DFT (r2SCAN) gives KCeS2 (R-3m) a shear modulus of elasticity of 25 GPa and a Young's modulus E of 63 GPa. DFT (PBE) gives LaNbO4 (I4_1/a) a shear modulus of elasticity of 31 GPa and a Young's modulus E of 84 GPa. DFT (r2SCAN) gives Re3BC (P-3m1) a shear modulus of elasticity of 277 GPa and a Young's modulus E of 675 GPa. DFT (PBE) predicts that Ti2ON (R-3m) has a shear modulus of elasticity of 125 GPa and a Young's modulus E of 319 GPa. DFT (r2SCAN) predicts that SrInSi (P6_3/mmc) has a shear modulus of elasticity of 33 GPa and a Young's modulus E of 79 GPa. r2SCAN+rVV10 predicts that NaOH (Amm2) has a shear modulus of elasticity of 20 GPa and a Young's modulus E of 53 GPa. DFT (PBE) predicts that NaTl2YF6 (Fm-3m) has a shear modulus of elasticity of 15.5 GPa and a Young's modulus E of 40 GPa. DFT (r2SCAN) predicts that CeBeN2 (I-42d) has a shear modulus of elasticity of 60.9 GPa and a Young's modulus E of 162 GPa. r2SCAN+rVV10 gives Hg5W3S6 (P31m) a shear modulus of elasticity of 18 GPa and a Young's modulus E of 47 GPa. r2SCAN+rVV10 predicts that Tl2Cd2Hf3S9 (C2/m) has a shear modulus of elasticity of 30 GPa and a Young's modulus E of 78 GPa. r2SCAN+U predicts that CaPrCoO4 (I4mm) has a shear modulus of elasticity of 101 GPa and a Young's modulus E of 255 GPa. DFT (r2SCAN) gives Y5Sn3 (P6_3/mcm) a shear modulus of elasticity of 48 GPa and a Young's modulus E of 116 GPa. DFT (r2SCAN) gives Sc2Ir5Pt (P4/mmm) a shear modulus of elasticity of 126 GPa and a Young's modulus E of 326 GPa. DFT (r2SCAN) predicts that C15 ScIr2 (Fd-3m) has a shear modulus of elasticity of 107 GPa and a Young's modulus E of 279 GPa. r2SCAN+rVV10 gives Na2BaHgP2 (Pmc2_1) a shear modulus of elasticity of 18.7 GPa and a Young's modulus E of 47.8 GPa. DFT (PBE) predicts that LaBO3 (Pnma) has a shear modulus of elasticity of 47 GPa and a Young's modulus E of 121 GPa.